formula  space group  method  average volume per atom [Å³/atom]
BaCuScTe3  Cmcm  PBEsol  28.0